Calculated properties

formula, space group, case, functional, remark, result
NiAu2Zn3, -, "(101)-oriented slab, thickness: approx. 9 Å, indexing: ordered cell, substitution: Ag for outermost Au", HSE06, -, density of electronic states g(E) within roughly 0.2 eV on either side of the Fermi level 0.267 states/eV per atom
L12 TiCo3, Pm-3m, "gallium-on-cobalt substitution, 1 of 24 replaced", PBEsol, doubtful, net spin magnetic moment per cell 7.683 Bohr magnetons